crystal; space group; system; theory; outer atoms move out from slab middle (La) [Å]
La2BiN(001) surface; P4/nmm, No. 129; La termination above Bi; r2SCAN+rVV10; -0.05